{"formula": "SrPd3Si", "sg": "Imma", "xc": "r²SCAN", "PDOS(EF) of strontium 4d orbitals per eV per atom of Sr": 0.21, "PDOS(EF) of palladium 4d orbitals per eV per atom of Pd": 0.22, "PDOS(EF) of silicon 3p orbitals per eV per atom of Si": 0.66}
{"formula": "Ba6Sb2AsSe", "sg": "P21/c", "xc": "r2SCAN+rVV10", "PDOS(EF) of barium 5d orbitals per eV per atom of Ba": 0.39, "PDOS(EF) of antimony 5s orbitals per eV per atom of Sb": 0.010, "PDOS(EF) of antimony 5p orbitals per eV per atom of Sb": 0.078, "PDOS(EF) of arsenic 4s orbitals per eV per atom of As": 0.008, "PDOS(EF) of arsenic 4p orbitals per eV per atom of As": 0.065, "PDOS(EF) of selenium 4p orbitals per eV per atom of Se": 0.035}
{"formula": "tetragonal Ni4PdPt3 intermetallic", "sg": "P4mm", "xc": "r²SCAN", "PDOS(EF) of nickel 3d orbitals per eV per atom of Ni": 1.10, "PDOS(EF) of palladium 4d orbitals per eV per atom of Pd": 0.55, "PDOS(EF) of platinum 5d orbitals per eV per atom of Pt": 0.56}
{"formula": "cubic LiEu4B3N6", "sg": "Im-3m", "xc": "r²SCAN", "PDOS(EF) of europium 5d orbitals per eV per atom of Eu": 0.023, "PDOS(EF) of europium 4f orbitals per eV per atom of Eu": 0.30, "PDOS(EF) of boron 2p orbitals per eV per atom of B": 0.004, "PDOS(EF) of nitrogen 2p orbitals per eV per atom of N": 0.012}